First-principles data

crystal; system; method; remark; hole Drude effective mass [mₑ]; unscreened plasma frequency [eV]
SiGe (F-43m) with Al on 3.12% of the Ge sites (7.3×10²⁰ cm⁻³); ordered alloy, periodic array of neutral dopants, at the undoped r2SCAN lattice, no spin-orbit coupling; LAK on r²SCAN geometries; the same calculation in HSE06 missed its lab check; 0.340; 1.72
F-43m SiGe containing 8.7×10²⁰ cm⁻³ of Al_Ge defects (3.7% of Ge sites); chemically ordered alloy, periodic neutral impurities, r2SCAN lattice of the undoped host, spin-orbit coupling neglected; HSE06 on r²SCAN geometries; this method missed its lab check; 0.331; 1.90
gallium-doped Si₃Ge (P-4m2) containing 7.5×10²⁰ cm⁻³ of substitutional Ga_Ge (6.25% of that sublattice); chemically ordered alloy, periodic neutral impurities, r2SCAN lattice of the undoped host, spin-orbit coupling neglected; HSE06 on r²SCAN geometries; this method missed its lab check; 0.343; 1.74
3C-SiC (F-43m) containing 1.5×10²¹ cm⁻³ of substitutional B_Si (3.12% of the Si sublattice); periodic neutral impurities, r2SCAN lattice of the undoped host, spin-orbit coupling neglected; LAK on r²SCAN geometries; the same calculation in HSE06 missed its lab check; 0.710; 1.71